[transition-state theory on optB88-vdW//r²SCAN+rVV10 (no better than guessing on published processes)] adsorbate-free Ru(0001) against model SiOCH (methylated a-SiO2, 2.8 Si-bound CH3 and 1.4 OH per square nanometre), initial uptake of bis(cyclopentadienyl)ruthenium after the inhibitor acetylacetone (enol) (100 Pa; a layer with a one-molecule gap in each cell wherever it stays), precursor at 10 Pa (remark: r2SCAN+rVV10 missed its lab check on sticking probabilities; first steps on ideal surfaces, not a film's selectivity; one patch of a glass that a learned potential made; the slab may have a lower form; this approach missed its lab check on selectivity; uptake on Ru(0001) may be too high; uptake on SiOCH may be too low): log10 of the uptake rate on Ru(0001) over that on SiOCH (150 °C) = 19.0, log10 of the uptake rate on Ru(0001) over that on SiOCH (250 °C) = 15.0, log10 of the uptake rate on Ru(0001) over that on SiOCH (350 °C) = 12.2